Calculations on the initial uptake of W(CO)6 after the inhibitor (dimethylamino)trimethylsilane (100 Pa; a full layer wherever it stays) on bare TiN(100) vs. amorphous SiO₂ (4.1 OH nm⁻²) (precursor at 10 Pa) with transition-state theory on optB88-vdW//r2SCAN+rVV10 (no better than guessing on published processes) (remark: r2SCAN+rVV10 missed its lab check on sticking probabilities; first steps on ideal surfaces, not a film's selectivity; one patch of a glass that a learned potential made; the limits are for a further step that takes 1 s or no time; the slab has a lower form; this approach missed its lab check on selectivity; uptake on SiO2 is rough) yield a lower-bound log₁₀ uptake-rate ratio, TiN(100)/SiO₂, at 150 °C of 19.4, a lower-bound log₁₀ uptake-rate ratio, TiN(100)/SiO₂, at 250 °C of 12.9, an upper limit of lg(R_TiN(100)/R_SiO₂) at T = 150 °C of 21.9 and an upper limit of lg(R_TiN(100)/R_SiO₂) at T = 250 °C of 18.6.